| formula | system | functional | remark | E_seg vs. substitutional solute in bulk CoSi (E_seg < 0: segregation favored) [eV] |
|---|---|---|---|---|
| B substituting for Si at the coincidence interface of B20 CoSi(001) with N-terminated TiN(111) | substituting for Si 1.8 Å from the interface plane, one solute atom per 1.15 nm², matched at 6:15 surface cells, rotated by 0°, TiN strained by 1.5% and -2.4% | r2SCAN | not checked against measurements; an idealized interface, with no sites tried inside the TiN; r2SCAN probably overstates its magnetism; may not be fully relaxed; the host has moments that may be an artifact; the interface was relaxed in a higher electronic state | -0.63 |
| Cl substituting for Si at the coincidence interface of B20 CoSi(001) with two sheets of graphene | substituting on the most compressed Si site, one solute atom per 0.77 nm², matched at 4:15 surface cells, rotated by 15°, graphene strained by 0.8% and -3% | r2SCAN+rVV10 | not checked against measurements; an idealized interface, with no sites tried inside the graphene; r2SCAN probably overstates its magnetism; may not be fully relaxed; the host has moments that may be an artifact; the interface was relaxed in a higher electronic state | -0.20 |